Calculated properties

DFT (LDA) run on CdSn₃O₄ [Amm2, No. 38], sheet, number of layers: 2 (remark: doubtful) finished: E_vac − E_VBM = 5.24 eV
DFT-r2SCAN run on wurtzite gallium phosphide, (10-10) slab, 9.9 Å thin film finished: E_vac − E_VBM = 5.45 eV [expt.: GaP (F-43m): ionisation energy 5.83 eV (photothreshold)]
DFT-HSE06 run on CuPt-ordered InP₀.₅As₀.₅, (11-20) slab, 6.3 Å thin film finished: E_vac − E_VBM = 5.41 eV
DFT-PBE run on Al3PAs2 [I-4m2], (100) surface, 4.0 Å film finished: E_vac − E_VBM = 5.67 eV
DFT-PBEsol run on Bi₂Se₃ (bismuth selenide) [Pnma, No. 62], (100) slab, 11.7 Å thin film finished: E_vac − E_VBM = 5.30 eV
DFT (LDA) run on PbCdSSe [R3m, No. 160], (11-20) slab, 4.0 Å thin film finished: E_vac − E_VBM = 5.32 eV
PBE+D3 run on InGaS2 [P63mc], sheet, 2 layers (remark: doubtful) finished: E_vac − E_VBM = 6.33 eV
AM05 run on silicon-I, (001) slab, hydrogen-terminated film, 6.8 Å thick finished: E_vac − E_VBM = 5.20 eV